DFT results

Compound; Symmetry; Theory; B0 [GPa]
monoclinic Hf3OS5; P21/m; r2SCAN+rVV10; 52